Computed values

[DFT (PBEsol)] Ca₄Cd₄SiGe₃ [I4mm, tetragonal] (remark: doubtful): density of states within about 0.4 eV of the Fermi energy = 0.259 states/eV per atom
[HSE06+D3] IrSCl [P3m1, trigonal]: cell length a = 3.457 Å, lattice constant c = 5.717 Å, calculated density = 7.291 g/cc, average nearest-neighbor distance = 2.362 Å, average bond length from S to its 3 closest atoms = 2.305 Å